We ran DFT (LDA) on Hf0.5Zr0.5O2 with the monoclinic P21/c structure, Mg acceptors on 3.12% of the cation sublattice, O-site vacancies (1.56%) providing charge compensation (clamped to the polar phase's (001) plane at +1% biaxial strain, in its own lowest orientation, one quasi-random Zr16Hf15MgO63 cell) (remark: not checked against measurements) and found that its shortest lattice parameter of the pseudocubic cell is 5.046 angstrom, its intermediate pseudocubic lattice parameter is 5.192 angstrom and its largest pseudocubic lattice parameter is 5.240 angstrom.

We ran r2SCAN+rVV10 on tris(tert-butoxy)(hydroxy)silane adsorbed on bare W(110) (1.13 nm² cell) (remark: crowded by its periodic images; the adsorbed molecule has a nearly broken bond) and found that its shortest distance from the molecule's Si to the surface's W is 2.66 angstrom, its shortest distance from the molecule's O to the surface's W is 2.16 angstrom, its Δd_max(Si–O)/d_0 upon adsorption is 22 % and its net Bader charge on the adsorbed molecule is -1.03 e.